Simulation summary

r2SCAN+rVV10 with HSE06 band edges predicts that Cd vacancy in HgCd3Se4 (space group Pmn21) (site 4b at 0.25 0.67 0.0) has a transition level above valence band (+2/0) of 0.24 eV, a transition level below conduction band (+2/0) of 0.89 eV, a transition level above valence band (-1/-2) of 0.64 eV and a transition level below conduction band (-1/-2) of 0.50 eV.
HSE06 hybrid DFT predicts that a Cl-on-S substitution in Sr₂P₂S₆ (space group No. 14) (Wyckoff position 4e at (0.36, 0.5, 0.26)) has a transition level above valence band (+1/-1) of 2.11 eV and a transition level below conduction band (+1/-1) of 2.17 eV.
r2SCAN meta-GGA predicts that a N-on-O substitution neighboring a S-on-O substitution in wurtzite ZnO (remark: N_O–S_O can rearrange into a lower defect) has a transition level above valence band (+3/+2) of -0.71 eV, a transition level above valence band (+2/+1) of -0.34 eV, a transition level above valence band (+1/0) of -0.11 eV and a transition level above valence band (0/-1) of 0.83 eV.
r2SCAN+rVV10 with HSE06 band edges predicts that a S vacancy in Ba₂GeS₄ (space group No. 62) (Wyck. 4c, x/a = 0.19, y/b = 0.25, z/c = 0.41) (remark: further charges may be stable; The perfect crystal gains by a distortion that a defect or a carrier set off in another calculation, so it is probably unstable at 0 K, and these numbers are for the undistorted form; From another starting structure this defect rearranged the whole cell, so a lower form exists, its energies are upper limits, and its levels may be wrong) has a transition level above valence band (+2/+1) of 1.18 eV, a transition level below conduction band (+2/+1) of 2.19 eV, a transition level above valence band (+1/0) of 1.26 eV and a transition level below conduction band (+1/0) of 2.11 eV.
r2SCAN with HSE06 band edges gives interstitial O in Ti₆Li₂O₁₃ (space group No. 12) a transition level above valence band (+1/0) of 1.59 eV, a transition level below conduction band (+1/0) of 3.04 eV, a transition level above valence band (0/-2) of 2.44 eV and a transition level below conduction band (0/-2) of 2.19 eV.
HSE06 hybrid DFT predicts that a Pb-on-Zn substitution in GaInZnO₄ (space group No. 160) (remark: further charges may be stable) has a transition level above valence band (+2/+1) of 1.99 eV, a transition level below conduction band (+2/+1) of 1.04 eV, a transition level above valence band (+1/0) of 2.21 eV and a transition level below conduction band (+1/0) of 0.82 eV.
r2SCAN+rVV10 with HSE06 band edges predicts that a Br-on-Se substitution in 2H-WSe₂ has a transition level above valence band (+1/0) of 1.20 eV and a transition level below conduction band (+1/0) of 0.30 eV.
HSE06 hybrid DFT gives Ga on Ge's site in Sr3Al3Ge2SbO14 (space group P321) a transition level above valence band (+1/0) of 0.69 eV, a transition level below conduction band (+1/0) of 4.77 eV, a transition level above valence band (0/-1) of 1.29 eV and a transition level below conduction band (0/-1) of 4.17 eV.